Rh2Ni3 (Immm) / HSE06 hybrid DFT / density of states within about 0.2 eV of the Fermi level: 0.427 states/eV per atom / spin polarisation near the Fermi level: -53.32 % / largest spin moment on one atom: 1.097 μB
linzhiite (FeSi2), (110) facet, slab thickness = 5.7 Å / r2SCAN meta-GGA / density of states within about 0.2 eV of the Fermi level: 0.728 states/eV per atom
Cu5Sn (Cmmm) / vdW-DF3-opt2 / density of states within about 0.2 eV of the Fermi level: 0.288 states/eV per atom
Ca6GaAl, thin film exposing the (100) face, approximately 13 Å in thickness, {110}-oriented with respect to the parent tetragonal axes / r2SCAN meta-GGA / density of states within about 0.2 eV of the Fermi level: 0.749 states/eV per atom
Ir3B2 (Fdd2), (010) surface, 6.0 Å film / HSE06 hybrid DFT / density of states within about 0.2 eV of the Fermi level: 0.515 states/eV per atom
(10-10)-oriented Sc3Zn4Si2 surface (P-62m), slab thickness = 16.7 Å / r2SCAN+D3(BJ)-ATM / density of states within about 0.2 eV of the Fermi level: 0.343 states/eV per atom
(010)-oriented Ca2AlSi surface (Amm2), slab thickness = 15.5 Å / DFT-LDA / density of states within about 0.2 eV of the Fermi level: 0.487 states/eV per atom
(100)-oriented TiCoAl surface (I4mm), slab thickness = 7.0 Å / BEEF-vdW / density of states within about 0.2 eV of the Fermi level: 0.941 states/eV per atom
(110)-oriented CaScHf2N4 surface (Imma), slab thickness = 11.4 Å / r2SCAN+D3(BJ)-ATM / density of states within about 0.2 eV of the Fermi level: 0.117 states/eV per atom
RhCo4 (R-3m), (10-11) surface, 8.8 Å film / DFT (PBEsol) / density of states within about 0.2 eV of the Fermi level: 1.226 states/eV per atom / spin polarisation near the Fermi level: -49.58 % / largest spin moment on one atom: 1.915 μB
V2Pt3 (I4/mmm) / r2SCAN+SOC / density of states within about 0.2 eV of the Fermi level: 0.671 states/eV per atom
(11-20)-oriented Co3Zn surface (R-3m), slab thickness = 6.3 Å / DFT (PBEsol) / density of states within about 0.2 eV of the Fermi level: 1.033 states/eV per atom / spin polarisation near the Fermi level: -64.41 % / largest spin moment on one atom: 1.851 μB
MgPt2In, thin film exposing the (100) face, ~8 Å thick ({110} of the parent tetragonal lattice), outermost In replaced by Al / HSE06 hybrid DFT / density of states within about 0.2 eV of the Fermi level: 0.298 states/eV per atom
FePdNi (I4mm), (100) surface, 5.2 Å film / DFT (PBEsol) / density of states within about 0.2 eV of the Fermi level: 1.074 states/eV per atom / spin polarisation near the Fermi level: -69.10 %
Co2Ni3 (I4/mmm) / r2SCAN+rVV10 / density of states within about 0.2 eV of the Fermi level: 0.779 states/eV per atom / spin polarisation near the Fermi level: -62.46 % / largest spin moment on one atom: 1.978 μB
SrRuSi2 (P21/m) / r2SCAN meta-GGA / density of states within about 0.2 eV of the Fermi level: 0.399 states/eV per atom